DFT results

Formula	Case	Functional	Remark	Mean initial-state chemical shift in O 1s binding energy with respect to the same sites in the defect-free host [eV]
InGaZnO4 in a low-density amorphous state at 5.53 g/cm³	10 O atoms (those within 4 Å of the defect) at an O vacancy holding one H (charge +1; as H on metal; the missing O was bonded to 1 In, 2 Ga and 1 Zn; nearest metals Ga at 1.7 Å, In at 2.5 Å, Ga at 2.6 Å, Zn at 2.7 Å and Ga at 3.4 Å)	DFT-r2SCAN	not checked against measurements; a learned potential made the glass; without the cell's charged background, about 0.2 eV higher per unit of positive charge	-0.17